Simulation summary

Task: estimate the r2SCAN result for SrAg2Au10 (space group Fmmm).
Answer: nearest neighbours (Ag–Au) 2.76 Å, nearest neighbours (Au–Au) 2.78 Å and nearest neighbours (Sr–Au) 3.30 Å

Task: estimate the r2SCAN result for Mg2ZrAu3 (space group P4/mmm).
Answer: plasma frequency 5.44 eV, rms Fermi velocity 6.94 ×10⁵ m/s, resistivity times mean free path 12.3 ×10⁻¹⁶ Ω m², lowest plasma frequency 3.44 eV, highest plasma frequency 6.20 eV and resistivity times mean free path along best axis 9.66 ×10⁻¹⁶ Ω m²

Q: What does r2SCAN+rVV10 shifted to the HSE06 gap give for C28H40NiO2P2 (space group P-1)?
A: The onset of direct absorption at 1 per μm is 3.85 eV, the calculated onset above band gap is 0.09 eV, the onset of direct absorption at 10 per μm is 3.92 eV, the direct absorption at 589 nm is 0.00 per μm and the efficiency of an ideal solar cell 0.5 μm thick by direct absorption is 0.2 %.

Task: estimate the r2SCAN result for LaRhPtGa2 (space group P4/nmm).
Answer: formation energy -0.93 eV per atom

Q: What does r2SCAN+rVV10 shifted to the HSE06 gap give for Rb2MnP2S6 (space group P21/c)?
A: The onset of direct absorption at 1 per μm is 3.64 eV, the calculated onset above band gap is 0.20 eV, the onset of direct absorption at 10 per μm is 4.02 eV, the direct absorption at 589 nm is 0.00 per μm and the efficiency of an ideal solar cell 0.5 μm thick by direct absorption is 0.9 %.

Task: estimate the r2SCAN result for Ti6CrFe5 (space group Immm).
Answer: electrons per atom (filled shells, Ti 3d) 2.9, band centre from the Fermi level (filled shells, Ti 3d) -1.96 eV, electrons per atom (filled shells, Cr 3d) 5.1, band centre from the Fermi level (filled shells, Cr 3d) -2.05 eV, electrons per atom (filled shells, Fe 3d) 6.9 and band centre from the Fermi level (filled shells, Fe 3d) -2.01 eV

Q: What does r2SCAN give for CsY(NH2)4 (space group C2/c)?
A: The energy above hull is 0.0 meV/atom, the cohesive energy is 3.67 eV/atom and the density is 2.69 g/cm³.

Task: estimate the r2SCAN+rVV10 result for Zr2TiSe6 (space group C2/m).
Answer: hole density of states mass 0.93 m_e, effective density of valence states at 300 K 2.2e+19 per cm³ and distance to the next valence band 0.00 eV

Task: estimate the r2SCAN result for Sc2Pt4Ga3 (space group C2/m).
Answer: electrons per atom (filled shells, Sc 3d) 1.8, band centre from the Fermi level (filled shells, Sc 3d) -3.07 eV, electrons per atom (filled shells, Pt 5d) 9.0, band centre from the Fermi level (filled shells, Pt 5d) -3.89 eV, electrons per atom (filled shells, Ga 4s) 1.2 and band centre from the Fermi level (filled shells, Ga 4s) -7.11 eV

Q: What does r2SCAN give for Mg2Pd3As2 (space group C2/m)?
A: The field gradient Vzz (Mg) is 0.89 ×10²¹ V/m², the field gradient's asymmetry (Mg) is 0.06, the quadrupole coupling size (Mg) is 4.27 MHz, the highest NQR line (Mg) is 1.28 MHz, the field gradient Vzz (As) is -5.26 ×10²¹ V/m² and the field gradient's asymmetry (As) is 0.99.

Task: estimate the r2SCAN result for PdAu2Zn3 (space group P4/mmm).
Answer: wavelength (dip in reflectance) 480 nm and reflectance (dip in reflectance) 47 %

Q: What does r2SCAN+U give for Y3Cu2CmO8 (space group P4mm)?
A: The nearest neighbours (Cu–O) is 1.93 Å, the nearest neighbours (Y–O) is 2.24 Å and the nearest neighbours (Cm–O) is 2.30 Å.

Task: estimate the r2SCAN result for TiNb2Pd (space group P4mm).
Answer: quadrupole coupling size (Pd) 137 MHz and highest NQR line (Pd) 41.2 MHz

Task: estimate the r2SCAN result for TmNiAl4 (space group Cmcm).
Answer: states at the Fermi level per eV per atom of its element (Tm 5d) 0.49, states at the Fermi level per eV per atom of its element (Ni 3d) 0.25 and states at the Fermi level per eV per atom of its element (Al 3p) 0.20

Task: estimate the r2SCAN+U shifted to the HSE06 gap result for TlFe(PO4)2 (space group C2/m).
Answer: onset of direct absorption at 1 per μm 3.66 eV, calculated onset above band gap 0.35 eV, onset of direct absorption at 10 per μm 4.02 eV, direct absorption at 589 nm 0.00 per μm and efficiency of an ideal solar cell 0.5 μm thick by direct absorption 0.7 %

Task: estimate the r2SCAN result for Nb6RuPd (space group Pm-3).
Answer: formation energy -0.20 eV per atom

Q: What does r2SCAN give for Pd3Au4Al4 (space group Immm)?
A: The states at Fermi level with spin-orbit coupling is 0.26 per eV per atom.

Q: What does r2SCAN give for Ni5In3 (space group Cmmm)?
A: The resistivity times mean free path along worst axis is 15.2 ×10⁻¹⁶ Ω m² and the spin polarisation of current is 18 %.

Q: What does r2SCAN+U+rVV10 give for GaTiI4 (space group C2/m)?
A: The band centre from the valence band top (filled shells, I 5p) is -3.28 eV.

Q: What does r2SCAN+U give for KCoRhF6 (space group P312)?
A: The volume is 15.8 Å³ per atom.

Task: estimate the r2SCAN+U result for NiSbAsO6 (space group P-31c).
Answer: electron density of states mass 0.31 m_e, effective density of conduction states at 300 K 4.4e+18 per cm³, distance to the next conduction band of its spin 1.28 eV, hole mass 3.2 m_e, hole density of states mass 7.0 m_e and effective density of valence states at 300 K 4.7e+20 per cm³

Task: estimate the r2SCAN+U result for AgNiF3 (space group Pnma).
Answer: field gradient Vzz (Ag) -2.90 ×10²¹ V/m², field gradient's asymmetry (Ag) 0.64, field gradient Vzz (Ni) -0.135 ×10²¹ V/m², field gradient's asymmetry (Ni) 0.80, quadrupole coupling size (Ni) 0.528 MHz and highest NQR line (Ni) 0.291 MHz

Task: estimate the r2SCAN result for Hf4NiSi (space group I422).
Answer: electrons per atom (filled shells, Hf 5d) 3.1, band centre from the Fermi level (filled shells, Hf 5d) -1.75 eV, electrons per atom (filled shells, Ni 3d) 8.8, band centre from the Fermi level (filled shells, Ni 3d) -2.36 eV, electrons per atom (filled shells, Si 3p) 3.1 and band centre from the Fermi level (filled shells, Si 3p) -3.23 eV

Task: estimate the r2SCAN result for BaAu2Al (space group Pnma).
Answer: absorption of a small sphere in water (400 to 700 nm) 27 μm²/μm³ and absorption of a small sphere in water (700 to 1350 nm) 5.6 μm²/μm³

Q: What does r2SCAN give for Y5CuAu4 (space group P4/mmm)?
A: The elastic constant (C11) is 136 GPa, the elastic constant (C12) is 67.0 GPa, the elastic constant (C13) is 67.1 GPa, the elastic constant (C33) is 137 GPa, the elastic constant (C44) is 35.1 GPa and the elastic constant (C66) is 35.2 GPa.

Task: estimate the r2SCAN+rVV10 result for Tl2Sr3Cl8 (space group C2/m).
Answer: electrons per atom (filled shells, Tl 6s) 2.0, band centre from the valence band top (filled shells, Tl 6s) -2.67 eV, electrons per atom (filled shells, Tl 6p) 0.7, electrons per atom (filled shells, Cl 3p) 5.7 and band centre from the valence band top (filled shells, Cl 3p) -1.53 eV

Q: What does HSE06 give for IrAsBr2 (space group P3m1)?
A: The calculated least direct gap is 2.81 eV, the calculated band gap with spin-orbit coupling is 2.09 eV and the calculated least direct gap with spin-orbit coupling is 2.55 eV.

Q: What does r2SCAN give for YSn4 (space group Imma)?
A: The mean Bader charge (Y) is 1.54 e and the mean Bader charge (Sn) is -0.39 e.

Task: estimate the r2SCAN result for Y3Ni6Sn5 (space group Immm).
Answer: absorption of a small sphere in water (400 to 700 nm) 17 μm²/μm³ and absorption of a small sphere in water (700 to 1350 nm) 6.6 μm²/μm³

Q: What does r2SCAN+rVV10 give for VSe2Br2 (space group P-1)?
A: The hole mass (at 22° from [1−11]) is 1.2 m_e, the hole mass (at 7° from [11−1]) is 1.9 m_e and the hole mass (at 19° from [011]) is 3.2 m_e.

Task: estimate the r2SCAN result for V3ZnC2 (space group P63/mmc).
Answer: bulk modulus 195 GPa

Task: estimate the r2SCAN shifted to the HSE06 gap result for KNb3O8 (space group Pmmn).
Answer: refractive index at 589 nm (along a) 1.98, refractive index at 589 nm (along b) 2.08 and refractive index at 589 nm (along c) 1.99